{"formula": "C-substituted GaP (F-43m, 1.56% C occupancy on the Ga site, 3.9×10²⁰ cm⁻³)", "case": "periodic array of neutral dopants, at the undoped r2SCAN lattice, no spin-orbit coupling", "xc": "TASK on r2SCAN geometries", "remark": "not checked against measurements", "C share of the CB edge [%]": 5.6, "conduction band edge spin splitting (minority minus majority) [eV]": 0.029}
{"formula": "heavily C-doped InAlP2 (P-4m2) with 6.25% substitution on the In sublattice (6.8×10²⁰ cm⁻³)", "case": "ordered alloy, periodic array of neutral dopants, at the undoped r2SCAN lattice, site symmetry m, no spin-orbit coupling", "xc": "TASK on r2SCAN geometries", "remark": "not checked against measurements; another form is close in energy, and other methods may prefer it", "C share of the CB edge [%]": 1.6, "conduction band edge spin splitting (minority minus majority) [eV]": -0.004}